Calculated properties

## TiMnIrCu (P42/mmc)
PET-OMat-S (machine-learned potential) results
volume: 13.5 Å³ per atom

## monoclinic In2Ga4Te5Se (Cm), +3% (010) biaxial strain
r2SCAN+D3(BJ) results
volume: 32.9 Å³ per atom

## rhombohedral CrBiTe2 (R-3m), external pressure of 4.5 GPa
r²SCAN results
volume: 27.6 Å³ per atom

## WCo2Al3 (P4/mmm)
mBEEF results
volume: 12.4 Å³ per atom

## orthorhombic SiCoGe (Pnma)
GGA-PBEsol results
volume: 13.8 Å³ per atom

## rhombohedral InAlSe2 (R-3m)
r²SCAN results
volume: 23.6 Å³ per atom

## monoclinic Si2H2Cl4 (P21/c), external pressure of 4 GPa
HSE06+D3 results
volume: 18.7 Å³ per atom

## In2Al4As5Sb (P3m1), at 8 GPa
r²SCAN results
volume: 23.3 Å³ per atom

## monoclinic YInAl2O6 (Cm)
SevenNet-0 (machine-learned potential) results
volume: 11.7 Å³ per atom

## orthorhombic CsAuZnSe2 (Cmme)
HSE results
volume: 30.1 Å³ per atom

## rhombohedral In2S2Te (R3m)
optPBE-vdW results
volume: 26.5 Å³ per atom

## orthorhombic KTlCdHfS4 (I222)
HSE results
volume: 26.2 Å³ per atom

## trigonal Ca2MgS3 (P-3m1)
BLYP results
volume: 22.2 Å³ per atom

## La3CuZrS7 (P63), +2.4% biaxial strain in the (10-10) plane
HSE results
volume: 24.4 Å³ per atom

## monoclinic WMo6 (C2/m)
r²SCAN results
volume: 15.7 Å³ per atom

## SnHgZn2S4 (I-42m), -2% biaxial strain in the (001) plane
PET-MAD-S 1.6 (machine-learned potential) results
volume: 23.8 Å³ per atom

## monoclinic BiSbSe3 (Cc)
GGA-PBEsol results
volume: 26.9 Å³ per atom

## tetragonal La5SbBi4 (I4/m), +1% axial strain in the [001] direction
r²SCAN results
volume: 36.8 Å³ per atom

## orthorhombic Ba2SnBi2 (Cmc21)
PET-OMat-S (machine-learned potential) results
volume: 41.8 Å³ per atom

## PtPd5As (P4/mmm), +1.5% biaxial strain in the (001) plane
MACE-MPA-0 (machine-learned potential) results
volume: 16.3 Å³ per atom

## monoclinic Fe3CoPt2 (C2/m)
GGA-PBEsol results
volume: 12.6 Å³ per atom

## NbWRuCo5 (Pmm2)
r²SCAN results
volume: 12.0 Å³ per atom

## SrRh2S6 (P-31m)
r²SCAN results
volume: 20.0 Å³ per atom

## orthorhombic Ti3V2Cr3 (Immm)
r²SCAN results
volume: 13.8 Å³ per atom